Calculated properties

Task: estimate the HSE06 result for cobalt on the zirconium site (Co_Zr) in monoclinic ZrO2 (space group P21/c) (charge +1, spin 2, about C1 symmetry, nucleus: O with 1 Co at 2.19 Å and 2 Zr at 2.25 to 2.28 Å, 2.19 Å from the atom with the most spin) (remark: a lower, rearranged state exists; the ground state is unsure).
Answer: smallest-magnitude principal value of the ¹⁷O hyperfine tensor 1.97 MHz, intermediate-magnitude principal value of the ¹⁷O hyperfine tensor 13.1 MHz, oxygen-17 hyperfine interaction tensor eigenvalue farthest from zero -84.8 MHz and core correction A1c to the ¹⁷O Fermi-contact hyperfine coupling 30.3 MHz

Q: What does HSE06 give for interstitial silver (Ag_i) in monoclinic HfO2 (charge 0, spin 1/2, about C1 symmetry, nucleus: O with 4 Hf at 2.11 to 2.32 Å, 2.9 Å from the atom with the most spin) (remark: this charge is never the stable one)?
A: The smallest-magnitude principal value of the ¹⁷O hyperfine tensor is -6.75 MHz, the intermediate-magnitude principal value of the ¹⁷O hyperfine tensor is -6.90 MHz, the oxygen-17 hyperfine interaction tensor eigenvalue farthest from zero is -28.3 MHz and the core correction A1c to the ¹⁷O Fermi-contact hyperfine coupling is 5.25 MHz.